Calculated properties

1. Ti2GaN (R3m), (11-20) surface, 8.9 Å film: BEEF-vdW electronic density of states near the Fermi level (within about 0.2 eV) 0.649 states/eV per atom
2. CaYZn4 (Immm, #71): LDA electronic density of states near the Fermi level (within about 0.2 eV) 0.598 states/eV per atom
3. PtCu(001) surface (I41/amd, #141), 20.9 Å film: r²SCAN+SOC electronic density of states near the Fermi level (within about 0.2 eV) 0.838 states/eV per atom
4. Fe4CoGa2(0001) surface (R-3m, #166), 17.4 Å film: HSE06 electronic density of states near the Fermi level (within about 0.2 eV) 0.360 states/eV per atom, spin polarization ratio near the Fermi energy -28.44 %, highest spin moment of any atom 3.228 μ_B
5. Nb(10-10) surface (P63/mmc, #194), 4.7 Å film: r²SCAN+rVV10 electronic density of states near the Fermi level (within about 0.2 eV) 1.548 states/eV per atom
6. tetragonal MnRh2Sb(100) surface, 6.1 Å film: r²SCAN electronic density of states near the Fermi level (within about 0.2 eV) 0.604 states/eV per atom, spin polarization ratio near the Fermi energy 10.52 %, highest spin moment of any atom 4.403 μ_B
7. Cs2TaF2Br4 (C2/m, #12): PBEsol electronic density of states near the Fermi level (within about 0.2 eV) 0.486 states/eV per atom, G_Hill 5.08 GPa, modulus of elasticity (Hill average) 12.86 GPa, isotropic Poisson ratio (VRH) 0.266, longitudinal sound velocity vl (polycrystalline) 1.855 km/s, isotropic aggregate VS 1.048 km/s
8. VRuO3 (P-1, #2): r²SCAN electronic density of states near the Fermi level (within about 0.2 eV) 0.334 states/eV per atom, spin polarization ratio near the Fermi energy 96.03 %, highest spin moment of any atom 1.384 μ_B
9. Zr2ZnSi(010) surface (Amm2, #38), 7.6 Å film: rev-vdW-DF2 electronic density of states near the Fermi level (within about 0.2 eV) 0.867 states/eV per atom
10. Ba2Sr6Ca (C2/m): HSE06 electronic density of states near the Fermi level (within about 0.2 eV) 1.091 states/eV per atom
11. Ba2CuO3(100) surface (Immm, #71), 9.4 Å film: MS-PBEl electronic density of states near the Fermi level (within about 0.2 eV) 0.241 states/eV per atom
12. Na2Fe2OSe2 (I4/mmm), (100) surface, 10.0 Å film: r²SCAN electronic density of states near the Fermi level (within about 0.2 eV) 0.213 states/eV per atom, spin polarization ratio near the Fermi energy -98.20 %, highest spin moment of any atom 3.534 μ_B